DFT results

crystal	symmetry	method	remark	enthalpy of mixing ΔH_mix from the I4/mmm end members Rb2GeI4 and K2GeI4 [meV per atom]
K3RbGe2I8	Amm2	r²SCAN	doubtful: the cell and its end members may not have kept one structure	0.595